{"formula": "a-InGaZnO4 model prepared by cooling at 3 K/ps", "case": "O atom (neighbours Ga at 1.78 Å (which has 4 O), Zn at 1.92 Å (4 O), Zn at 1.95 Å (5 O); 2.55 Å from the defect) at an O vacancy holding one H (charge -1; as H on metal; the missing O was bonded to 2 In, 1 Ga and 1 Zn; nearest metals Zn at 1.7 Å, Ga at 1.7 Å, In at 2.0 Å, In at 2.3 Å and Zn at 3.2 Å)", "xc": "r2SCAN ΔSCF", "remark": "not checked against measurements; a learned potential made the glass; it may ionize in a larger cell; metals trap two of the electrons, and in HSE06 such forms are almost never as stable as charge +1; without the cell's charged background, about 0.2 eV higher per unit of positive charge", "ΔBE(O 1s) relative to the O mean in the defect-free film [eV]": -0.53}